{"formula": "thallium iodide", "sg": "F-43m, No. 216", "measured": "TlI (orthorhombic, Cmcm): static permittivity = 20.7 (293 K, at 10 kHz)", "xc": "DFT (PBE)", "static dielectric constant": 6}
{"formula": "ordered Ga0.5Al0.5N", "sg": "R-3m, No. 166", "case": "at p = 3 GPa", "xc": "DFT (PBEsol)", "static dielectric constant": 28}
{"formula": "cesium telluride", "sg": "Fm-3m, No. 225", "xc": "DFT (PBE)", "static dielectric constant": 6}
{"formula": "nitratine (sodium nitrate)", "sg": "R-3c, No. 167", "case": "-1% biaxial strain parallel to (0001)", "measured": "unstrained NaNO3 (R-3c): static permittivity = 5.18 (polycrystal, solidified from the melt)", "xc": "DFT (PBE)", "static dielectric constant": 6}